Calculated properties

r2SCAN+rVV10 predicts that Cs2AgSbI6 double perovskite has an electron density-of-states effective mass of 0.51 m_0, a m*e along the lightest axis of 0.21 m_0, an electron effective mass in the heaviest direction of 0.21 m_0, an energy separation to the next conduction band at the CBM of 2.60 eV, a hole density-of-states effective mass of 0.91 m_0 and a mh* along the lightest direction of 0.32 m_0. r2SCAN gives cubic CsSnI3 [Pm-3m] an electron density-of-states effective mass of 0.712 m_0, a m*e along the lightest axis of 0.211 m_0, an electron effective mass in the heaviest direction of 0.211 m_0, an energy separation to the next conduction band at the CBM of 0.00 eV, a hole density-of-states effective mass of 0.047 m_0 and a mh* along the lightest direction of 0.054 m_0. Experiment gives CdS (P63mc) an electron mass of 0.2 m_e (300 K). Experiment gives CdS (phase not stated) a hole mass of 0.8 m_e (weighted average). r2SCAN predicts that B1 CdS has an electron density-of-states effective mass of 0.51 m_0, a m*e along the lightest axis of 0.24 m_0, an electron effective mass in the heaviest direction of 0.24 m_0, an energy separation to the next conduction band at the CBM of 5.00 eV, a hole density-of-states effective mass of 10.35 m_0 and a mh* along the lightest direction of 0.52 m_0. r2SCAN+D4 gives Bi2S2BrCl [P3m1] an electron density-of-states effective mass of 0.91 m_0, a smallest splitting between the lowest and next conduction bands near the conduction band minimum of 0.30 eV, a m*e along the lightest axis of 0.33 m_0, an electron effective mass in the heaviest direction of 47.31 m_0, an energy separation to the next conduction band at the CBM of 0.34 eV and a hole density-of-states effective mass of 8.19 m_0. r2SCAN+rVV10 predicts that I1 Sb1 Te1 [C2/m, monoclinic] has an electron density-of-states effective mass of 0.53 m_0, a m*e along the lightest axis of 0.19 m_0, an electron effective mass in the heaviest direction of 1.25 m_0, an energy separation to the next conduction band at the CBM of 0.87 eV, a hole density-of-states effective mass of 1.19 m_0 and a mh* along the lightest direction of 0.66 m_0. r2SCAN gives KNb5O13 [Pbcm] an electron density-of-states effective mass of 4.39 m_0, a m*e along the lightest axis of 1.31 m_0, an electron effective mass in the heaviest direction of 9.20 m_0, an energy separation to the next conduction band at the CBM of 0.03 eV, a hole density-of-states effective mass of 4.24 m_0 and a mh* along the lightest direction of 1.42 m_0. r2SCAN+D4 gives Br3 Cu2 Ga3 Se4 [Pm, monoclinic] an electron density-of-states effective mass of 0.27 m_0, a smallest splitting between the lowest and next conduction bands near the conduction band minimum of 0.28 eV, a m*e along the lightest axis of 0.16 m_0, an electron effective mass in the heaviest direction of 0.63 m_0, an energy separation to the next conduction band at the CBM of 0.40 eV and a hole density-of-states effective mass of 1.72 m_0. r2SCAN+rVV10 predicts that Br2 I2 In3 Tl1 [P21/m, monoclinic] has an electron density-of-states effective mass of 0.41 m_0, a m*e along the lightest axis of 0.18 m_0, an electron effective mass in the heaviest direction of 0.42 m_0, an energy separation to the next conduction band at the CBM of 0.76 eV, a hole density-of-states effective mass of 0.68 m_0 and a mh* along the lightest direction of 0.16 m_0. r2SCAN predicts that Mg1 O2 Zn1 [Pmc21, orthorhombic] has an electron density-of-states effective mass of 0.304 m_0, a m*e along the lightest axis of 0.30 m_0, an electron effective mass in the heaviest direction of 0.32 m_0, an energy separation to the next conduction band at the CBM of 4.09 eV, a hole density-of-states effective mass of 5.935 m_0 and a mh* along the lightest direction of 1.287 m_0. r2SCAN predicts that Pb2HgBr6 [P-1] has an electron density-of-states effective mass of 1.00 m_0, a m*e along the lightest axis of 0.70 m_0, an electron effective mass in the heaviest direction of 2.42 m_0, an energy separation to the next conduction band at the CBM of 1.13 eV, a hole density-of-states effective mass of 2.46 m_0 and a mh* along the lightest direction of 0.89 m_0. r2SCAN+D4 predicts that HfNbHS4 [P63/mmc] has an electron density-of-states effective mass of 2.95 m_0, a smallest splitting between the lowest and next conduction bands near the conduction band minimum of 0.00 eV, a m*e along the lightest axis of 0.35 m_0, an energy separation to the next conduction band at the CBM of 0.01 eV, a hole density-of-states effective mass of 1.59 m_0 and a minimum VB1–VB2 splitting over states near the VBM of 0.00 eV. r2SCAN gives infinite-layer SrFeO2 an electron density-of-states effective mass of 0.51 m_0, a m*e along the lightest axis of 0.16 m_0, an electron effective mass in the heaviest direction of 0.95 m_0, an energy separation to the next conduction band at the CBM of 1.29 eV, a hole density-of-states effective mass of 5.46 m_0 and a mh* along the lightest direction of 0.54 m_0. r2SCAN gives MgGa(CN2)N [P3m1] an electron density-of-states effective mass of 0.44 m_0, a m*e along the lightest axis of 0.26 m_0, an electron effective mass in the heaviest direction of 1.38 m_0, an energy separation to the next conduction band at the CBM of 2.79 eV, a hole density-of-states effective mass of 4.20 m_0 and a mh* along the lightest direction of 2.33 m_0. r2SCAN predicts that Ca1 Ge1 N2 [I-42d, tetragonal] has an electron density-of-states effective mass of 0.32 m_0, a m*e along the lightest axis of 0.29 m_0, an electron effective mass in the heaviest direction of 0.35 m_0, an energy separation to the next conduction band at the CBM of 1.25 eV, a hole density-of-states effective mass of 1.18 m_0 and a mh* along the lightest direction of 0.49 m_0. Measurements on SnO2 (P42/mnm) find an electron mass of 0.3 m_e (density-of-states). r2SCAN+rVV10 gives rutile SnO2 [P42/mnm, tetragonal] an electron density-of-states effective mass of 0.22 m_0, a m*e along the lightest axis of 0.20 m_0, an electron effective mass in the heaviest direction of 0.24 m_0, an energy separation to the next conduction band at the CBM of 5.00 eV, a hole density-of-states effective mass of 1.50 m_0 and a mh* along the lightest direction of 1.44 m_0. r2SCAN+rVV10 gives Cd1 O3 Zr1 [R-3, rhombohedral] an electron density-of-states effective mass of 0.56 m_0, a m*e along the lightest axis of 0.41 m_0, an electron effective mass in the heaviest direction of 0.69 m_0, an energy separation to the next conduction band at the CBM of 1.79 eV, a hole density-of-states effective mass of 10.44 m_0 and a mh* along the lightest direction of 1.83 m_0. r2SCAN+rVV10 predicts that half-Heusler ScRhTe has an electron density-of-states effective mass of 2.35 m_0, a m*e along the lightest axis of 0.45 m_0, an electron effective mass in the heaviest direction of 0.45 m_0, an energy separation to the next conduction band at the CBM of 1.13 eV, a hole density-of-states effective mass of 0.98 m_0 and a mh* along the lightest direction of 0.31 m_0. r2SCAN+U predicts that rhombohedral La2NiMnO6 [R-3] has an electron density-of-states effective mass of 1.85 m_0, a smallest splitting between the lowest and next conduction bands near the conduction band minimum of 1.19 eV, a m*e along the lightest axis of 1.12 m_0, an electron effective mass in the heaviest direction of 1.40 m_0, an energy separation to the next conduction band at the CBM of 1.44 eV and a hole density-of-states effective mass of 2.46 m_0. r2SCAN+rVV10 predicts that As1 Li1 Mn1 [P4/nmm, tetragonal] has an electron density-of-states effective mass of 5.39 m_0, a m*e along the lightest axis of 1.58 m_0, an electron effective mass in the heaviest direction of 4.55 m_0, an energy separation to the next conduction band at the CBM of 0.00 eV, a hole density-of-states effective mass of 2.44 m_0 and a mh* along the lightest direction of 0.61 m_0. r2SCAN+rVV10 predicts that Se4 Sn1 Sr3 [R3m, rhombohedral] has an electron density-of-states effective mass of 0.28 m_0, a m*e along the lightest axis of 0.21 m_0, an electron effective mass in the heaviest direction of 0.35 m_0, an energy separation to the next conduction band at the CBM of 0.16 eV, a hole density-of-states effective mass of 0.15 m_0 and a mh* along the lightest direction of 0.14 m_0. r2SCAN predicts that Cd1 Na1 P1 [Pnma, orthorhombic] has an electron density-of-states effective mass of 0.08 m_0, a m*e along the lightest axis of 0.07 m_0, an electron effective mass in the heaviest direction of 0.10 m_0, an energy separation to the next conduction band at the CBM of 0.51 eV, a hole density-of-states effective mass of 1.02 m_0 and a mh* along the lightest direction of 0.33 m_0. r2SCAN+rVV10 predicts that SrCaPb [Pnma] has an electron density-of-states effective mass of 0.42 m_0, a m*e along the lightest axis of 0.11 m_0, an electron effective mass in the heaviest direction of 0.84 m_0, an energy separation to the next conduction band at the CBM of 0.36 eV, a hole density-of-states effective mass of 0.89 m_0 and a mh* along the lightest direction of 0.16 m_0. r2SCAN predicts that Be1 N2 Si1 [P-4m2, tetragonal] has an electron density-of-states effective mass of 0.60 m_0, a m*e along the lightest axis of 0.30 m_0, an electron effective mass in the heaviest direction of 0.42 m_0, an energy separation to the next conduction band at the CBM of 0.00 eV, a hole density-of-states effective mass of 3.34 m_0 and a mh* along the lightest direction of 1.05 m_0. r2SCAN+D4 predicts that Br1 I2 Rh1 [C2/m, monoclinic] has an electron density-of-states effective mass of 1.71 m_0, a smallest splitting between the lowest and next conduction bands near the conduction band minimum of 0.18 eV, a m*e along the lightest axis of 0.63 m_0, an electron effective mass in the heaviest direction of 3.37 m_0, an energy separation to the next conduction band at the CBM of 0.37 eV and a hole density-of-states effective mass of 4.46 m_0. r2SCAN gives O4 Sn3 [C2/m, monoclinic] an electron density-of-states effective mass of 1.41 m_0, a m*e along the lightest axis of 0.35 m_0, an electron effective mass in the heaviest direction of 1.75 m_0, an energy separation to the next conduction band at the CBM of 0.65 eV, a hole density-of-states effective mass of 1.31 m_0 and a mh* along the lightest direction of 0.50 m_0. r2SCAN gives Cu1 Hf1 Na1 S2 Se1 [Cmcm, orthorhombic] an electron density-of-states effective mass of 1.36 m_0, a m*e along the lightest axis of 0.26 m_0, an electron effective mass in the heaviest direction of 4.93 m_0, an energy separation to the next conduction band at the CBM of 0.13 eV, a hole density-of-states effective mass of 1.67 m_0 and a mh* along the lightest direction of 0.24 m_0. r2SCAN+rVV10 gives Cs2 I6 Sb1 Tl1 [I4/m, tetragonal] an electron density-of-states effective mass of 0.48 m_0, a m*e along the lightest axis of 0.07 m_0, an electron effective mass in the heaviest direction of 1.35 m_0, an energy separation to the next conduction band at the CBM of 0.30 eV, a hole density-of-states effective mass of 0.15 m_0 and a mh* along the lightest direction of 0.13 m_0. r2SCAN+rVV10 gives Co1 Hf1 Li1 Sn1 [F-43m, cubic] an electron density-of-states effective mass of 6.76 m_0, a m*e along the lightest axis of 1.96 m_0, an electron effective mass in the heaviest direction of 1.96 m_0, an energy separation to the next conduction band at the CBM of 1.18 eV, a hole density-of-states effective mass of 5.21 m_0 and a mh* along the lightest direction of 1.25 m_0. r2SCAN predicts that ZrCuSiAs-type LaMnAsO has an electron density-of-states effective mass of 8.41 m_0, a m*e along the lightest axis of 2.90 m_0, an electron effective mass in the heaviest direction of 13.41 m_0, an energy separation to the next conduction band at the CBM of 0.00 eV, a hole density-of-states effective mass of 2.38 m_0 and a mh* along the lightest direction of 0.49 m_0. r2SCAN predicts that Hg1 P1 S1 Se2 [P-1, triclinic] has an electron density-of-states effective mass of 0.63 m_0, a m*e along the lightest axis of 0.26 m_0, an electron effective mass in the heaviest direction of 1.34 m_0, an energy separation to the next conduction band at the CBM of 0.56 eV, a hole density-of-states effective mass of 1.50 m_0 and a mh* along the lightest direction of 0.26 m_0. r2SCAN+rVV10 gives Ga1 Ge1 Se1 [P-3m1, trigonal] an electron density-of-states effective mass of 0.12 m_0, a m*e along the lightest axis of 0.10 m_0, an electron effective mass in the heaviest direction of 0.14 m_0, an energy separation to the next conduction band at the CBM of 1.16 eV, a hole density-of-states effective mass of 1.57 m_0 and a mh* along the lightest direction of 0.28 m_0. r2SCAN+rVV10 gives CaSiI4 [P21/m] an electron density-of-states effective mass of 2.24 m_0, a m*e along the lightest axis of 0.23 m_0, an energy separation to the next conduction band at the CBM of 0.21 eV, a hole density-of-states effective mass of 4.73 m_0, a mh* along the lightest direction of 0.81 m_0 and an effective hole mass mh* along the direction of largest mass of 8.57 m_0.